When the gas-phase dissociation In(OH)(Me-amd)2 → In(Me-amd)2 + OH (Me-amd: N,N'-dimethylacetamidinato) is calculated with B2GP-PLYP-D3(BJ)//ωB97X-D3(BJ) (remark: not checked against measurements), the BDE at 0 K is 3.93 eV.

We ran ωB97M-V//ωB97X-D3(BJ) on the gas-phase dissociation GeMe3(dmp) → GeMe3 + dmp (dmp: 3-dimethylaminopropyl) (remark: not checked against measurements) and found that its BDE at 0 K is 3.34 eV.